{"formula": "CoSi", "sg": "No. 198", "case": "freestanding 0.62 nm thick membrane with (110) surface orientation, made, 12 atomic layers, Si-terminated on both faces and cut 0.58 Å above the next Co/Si layer, ordered O adlayer of 3.7 atoms/nm² on the top face, 300 K, current along [001], projected onto atomic spheres", "xc": "r²SCAN", "remark": "magnetic here, unlike the bulk, perhaps spuriously; functionals differ widely on its moments", "fraction of the ballistic conductance carried by the adsorbed O atoms [%]": 1.7, "proportion of the total ballistic conductance G_bal in atomic plane 1 from the top (a plane of silicon) [%]": 0.7, "G_layer/G_total (ballistic, layer 2 from the top, Co/Si) [%]": 15.6, "proportion of the total ballistic conductance G_bal in atomic plane 3 from the top (a plane of cobalt) [%]": 7.1, "proportion of the total ballistic conductance G_bal in atomic plane 4 from the top (a plane of cobalt) [%]": 11.4, "G_layer/G_total (ballistic, layer 5 from the top, Co/Si) [%]": 11.3}
{"formula": "MoSi2", "sg": "No. 139", "case": "freestanding 1.19 nm thick membrane with (101) surface orientation, made, 12-atomic-layer slab, Si-terminated on both sides, unrelaxed spacing of 0.99 Å to the subsurface Mo layer, ordered Cl adlayer (7.4 atoms/nm²) on the top surface, T = 300 K, transport along [010], projected onto atomic spheres", "xc": "r²SCAN", "remark": "the adsorbed atoms are so close that they probably repel and overlap", "proportion of the total ballistic conductance G_bal in atomic plane 6 from the top (a plane of silicon) [%]": 0.9, "proportion of the total ballistic conductance G_bal in atomic plane 7 from the top (a plane of silicon) [%]": 1.0, "proportion of the total ballistic conductance G_bal in atomic plane 8 from the top (a plane of molybdenum) [%]": 20.3, "proportion of the total ballistic conductance G_bal in atomic plane 9 from the top (a plane of silicon) [%]": 2.1, "proportion of the total ballistic conductance G_bal in atomic plane 10 from the top (a plane of silicon) [%]": 2.3, "proportion of the total ballistic conductance G_bal in atomic plane 11 from the top (a plane of molybdenum) [%]": 48.1}
{"formula": "TiSi2", "sg": "No. 70", "case": "freestanding 0.62 nm thick membrane with (010) surface orientation, made, a<b<c axis convention, 9 atomic layers, both sides ending in Si with the cut 0.72 Å above the next Ti layer, ordered layer of adsorbed N (4.9 atoms/nm²) on the top surface, evaluated at 300 K for current along [100], by projection on atomic spheres", "xc": "r²SCAN", "remark": "partly reconstructed from the ideal cut", "fraction of the ballistic conductance carried by the adsorbed N atoms [%]": 3.3, "proportion of the total ballistic conductance G_bal in atomic plane 1 from the top (a plane of silicon) [%]": 2.2, "proportion of the total ballistic conductance G_bal in atomic plane 2 from the top (a plane of titanium) [%]": 12.0, "proportion of the total ballistic conductance G_bal in atomic plane 3 from the top (a plane of silicon) [%]": 2.6, "proportion of the total ballistic conductance G_bal in atomic plane 4 from the top (a plane of silicon) [%]": 2.8, "proportion of the total ballistic conductance G_bal in atomic plane 5 from the top (a plane of titanium) [%]": 26.2}